Computed values

We ran RPBE//rev-vdW-DF2 on the F-transfer step from adsorbed SiHF3 to the Pt(111) surface, SiHF3* → SiHF2* + F* (remark: it probably has a faster way to split; DFT didn't follow the whole path; the reactant is unbound in this method, so this means little) and found that its barrier height from the adsorbed reactant to the transition state is 1.47 eV.
When the reaction RhCl3* → RhCl2* + Cl* on Si-terminated MnP-type RhSi(011) (axes b < a < c) precovered with 8.2 I per nm² (1.58 nm² cell) is calculated with rev-vdW-DF2 (remark: this method missed its lab check on clean surfaces' barriers; the saddle has no imaginary mode on a rigid slab), the transition-state energy referenced to the vapour-phase reactant is -2.12 eV and the coverage-induced shift of the transition-state energy from its clean-surface value, both relative to the gas phase is 2.29 eV.
When a C atom (in C4H12N2Si; bonded to 2 H and N) of the adsorbed product of the step N-SiH(NMe2)2* + H → N-SiH(NMe2)(NMeCH2)* + H2 (earlier: SiH(NMe2)3 binds at N-H and loses NMe2 as HNMe2) on β-Si3N4 (0001) with surface densities of 6.0 nm⁻² for NH2 and 6.0 nm⁻² for NH (0.67 nm⁻² coverage) is calculated with r2SCAN ΔSCF on r2SCAN+rVV10 geometries (remark: not checked against measurements; the product may have lower forms; less sure, as electrons probably drifted into a level that the hole pulls down; about the mean of a spin-split line), the C 1s BE shift relative to C coordinated to 3 H and one N in tris(dimethylamino)silane (TDMAS) vapor is -2.35 eV and the final-state contribution to the C 1s core-level shift vs. C bonded to 3 H and N in gas-phase SiH(NMe2)3 is -1.53 eV.
We ran rev-vdW-DF2 on cyclo[C(CH)CCCHCH] adsorbed on Al-terminated Ni2Al3(10-11) and found that its net charge of the adsorbed species by Bader analysis is -3.52 e, its ΔΦ_ads at an area of 1.21 nm² per adsorbate is 0.09 eV and its ω_max of the adsorbate (harmonic) is 3101 cm⁻¹.
When the etch step (*Ge)(*Si)(*SiCl)SiCl + Cl2(g) → (*Si)(*SiCl)SiCl2 + *GeCl (Cl2 breaking the Si-Ge back bond; Ge in place of one of the site's Si neighbours) on Si(100)-2×1 with the dangling bond of every dimer atom saturated by one Cl (1.18 nm² slab model) is calculated with r2SCAN+rVV10, the Si–Cl distance of the newly created bond at the product geometry is 2.08 Å and the Ge–Cl distance of the newly created bond at the product geometry is 2.26 Å.
We ran r2SCAN ΔSCF on r2SCAN+rVV10 geometries on a Mg atom (bonded to 4 N, and to O of the surface) of intact adsorbed bis(N,N'-diisopropylacetamidinato)magnesium on OH-terminated α-cristobalite SiO2(101) bearing 4.9 single Si–OH groups per square nanometer (0.61 nm⁻² coverage) (remark: not checked against measurements; at best metastable, as a reacted form is lower) and found that its core-level Mg 2p3/2 binding-energy shift (relative to Mg bonded to 4 N in gaseous Mg(iPr-amd)2) is 0.90 eV, its initial-state part of the Mg 2p3/2 shift (relative to Mg bonded to 4 N in gaseous Mg(iPr-amd)2) is 1.37 eV and its final-state (screening) part of the Mg 2p3/2 shift (relative to Mg bonded to 4 N in gaseous Mg(iPr-amd)2) is -0.47 eV.
When a surface N atom (bonded to 3 Al, and to Si of the adsorbate; 0.1 Å above the adsorbate-free surface's top heavy atom; one of 2 alike) beside reacted trisilylamine (split into H7NSi3 (on N) and 2 × H (on Al)) on clean AlN(10-10) slab (1.08 nm⁻² coverage) is calculated with r2SCAN+rVV10 (remark: other products may be lower), the minimum N–Al bond length is 1.90 Å, the d_max(N–Al) is 1.99 Å and the N–Si(ads) bond length is 1.71 Å.
We ran r2SCAN on an O atom (bonded to 2 In and 1 Ga; 3.57 Å from the defect) at interstitial H (charge +1; as a hydroxyl; nearest metals Ga at 2.4 Å, Zn at 2.7 Å, In at 2.7 Å, Ga at 2.8 Å and In at 3.2 Å) in amorphous InGaZnO_x (In/Ga/Zn molar ratio 3/2/1) (remark: not checked against measurements; a learned potential made the glass; without the cell's charged background, about 0.2 eV higher per unit of positive charge; with the core hole its sign may differ) and found that its O 1s XPS binding energy shift (initial-state approximation) referenced to the mean of all O sites in the defect-free film is 0.01 eV and its initial-state O 1s core-level binding energy shift relative to the same atom in the defect-free structure is 0.06 eV.
We ran harmonic transition-state theory on optB88-vdW//rev-vdW-DF2 on the reaction CH3NC* → CH3N* + C* on Sc/Si-terminated ScSi(010) (axes c < a < b) (remark: the same calculation in rev-vdW-DF2 missed its lab check on barriers) and found that its log₁₀ of the forward rate constant kf (s⁻¹) at 200 °C is 0.9, its log₁₀ of the forward rate constant kf (s⁻¹) at 300 °C is 2.9, its log₁₀ of the forward rate constant kf (s⁻¹) at 400 °C is 4.4 and its log10 of the site-normalized backward rate constant in s⁻¹ at unit coverages, 300 °C is 7.7.
When Hf0.5Zr0.5O2:Sc (Pca2₁, 12.5% cation-site substitution, 3.12% of O sites vacant for charge balance) ((001) film, +2% biaxial strain, Hf14Zr14Sc4O62 SQS cell, homogeneous polarization switching with polar and spacer layers interchanged) is calculated with HSE06 on r2SCAN+rVV10 geometries, the calculated band gap (at the transition state) is 5.04 eV.
When Si on Ga's site next to Zn on Ga's site in CuAu-I ordered InGaAs2 (P-4m2) (In and Ga in alternate (001) planes (the real alloy is mostly random), charge 0, Cs symmetry, local vibrational mode: the 2nd highest of 3, mainly a stretch of As-Si) is calculated with RPBE at r2SCAN's lattice, the harmonic mode frequency ω (64-site supercell, Brillouin zone sampled at one point) is 357 cm⁻¹.
When the band of the antisymmetric Mo-O stretch of O bonded to two Al and Mo (mixed with the skeletal bend at Al bonded to six O; one mode per cell) at the reacting site before the step O-H* + (O)2MoF4* → (O)3MoF3* + HF (earlier: MoF6 binds at O-H and loses F as HF, then the grafted group loses F as HF to another O-H) on hydroxylated α-Al2O3(0001), with 15.3 bridging OH per nm² (1.4 nm² cell) is calculated with r2SCAN+rVV10 (remark: not checked against measurements; less sure, as it couples to atoms that were held), the infrared intensity per cell for polarization perpendicular to the surface is 21 km/mol.